Computed values

HfZrO4 in Pc, Fe on Hf's site, polar orthorhombic phase, Hf and Zr in alternate (001) planes, charge 0, spin 3, about C1 symmetry, nucleus: Zr with 7 O at 2.02 to 2.29 Å, 3.69 Å from the atom with the most spin
functional: PBEsol on HSE06 geometries
remark: hardly checked against measurements for such a metal; a lower, rearranged state exists; not a gapped ground state in this method; the isotropic part lacks core polarization
⁹¹Zr dipolar hyperfine term T (A∥ = a_iso + 2T): -0.35 MHz

monoclinic ZrO2 in P21/c, Cl on O's site, charge +2, spin 1/2, on the O site with 3 Zr at a mean 2.09 Å, about C1 symmetry, nucleus: Zr with 7 O at 2.06 to 2.30 Å and 1 Cl at 2.95 Å, 2.19 Å from the atom with the most spin
functional: r2SCAN on HSE06 geometries
remark: this charge is never the stable one; the isotropic part lacks core polarization; in a test radical the isotropic part was over 25% off the all-electron value
⁹¹Zr dipolar hyperfine term T (A∥ = a_iso + 2T): 0.33 MHz